First-principles data

When an O atom (bonded to 1 In and 2 Ga; 3.04 Å from the defect) at interstitial H (charge -1; as a hydroxyl; nearest metals Ga at 2.4 Å, In at 2.5 Å, In at 2.6 Å, Ga at 3.1 Å and In at 3.2 Å) in amorphous InGaO_x (In/Ga = 1/1) is calculated with r2SCAN meta-GGA (remark: not checked against measurements; a learned potential made the glass; metals trap two of the electrons, and in HSE06 such forms are almost never as stable as charge +1; includes a lasting rearrangement of the glass; without the cell's charged background, about 0.2 eV higher per unit of positive charge; with the core hole its sign may differ), the initial-state oxygen 1s core-electron binding energy minus its mean value in the film without defects is -0.56 eV and the initial-state O 1s core-level binding energy shift relative to the same atom in the defect-free structure is -0.52 eV.

When gaseous ZnEtCl (name: chloro(ethyl)zinc) is calculated with G0W0@ωB97X-D3(BJ)//ωB97X-D3(BJ) (remark: not checked against measurements), the binding energy of occupied level 8, counted from the highest, with levels of like energy grouped is 17.6 eV, the binding energy of occupied level 9, counted from the highest, with levels of like energy grouped is 17.7 eV, the binding energy of occupied level 10, counted from the highest, with levels of like energy grouped is 20.5 eV, the binding energy of occupied level 11, counted from the highest, with levels of like energy grouped is 24.1 eV and the binding energy of occupied level 12, counted from the highest, with levels of like energy grouped is 24.2 eV.

When gaseous MgCpCl (name: chloro(cyclopentadienyl)magnesium) is calculated with r2SCAN-D4//ωB97X-D3(BJ) (remark: not checked against measurements), the VIE is 9.04 eV, the adiabatic ionization potential is 8.72 eV, the adiabatic electron affinity Eea is 0.39 eV and the anion vertical detachment energy is 1.22 eV.

We ran r2SCAN+rVV10//rev-vdW-DF2 on further B atom added to Rh(111) with an existing B coverage of 23.5 atoms nm⁻² (1.57 nm² cell) (remark: the same calculation in rev-vdW-DF2 missed its lab check on clean surfaces; the surface itself rearranges; the layer has a lower arrangement that the search missed; the search may have missed a lower arrangement of the layer; the slab's lower magnetic state isn't used) and found that its formation energy referenced to gas-phase BH₃ and H₂ is -1.49 eV.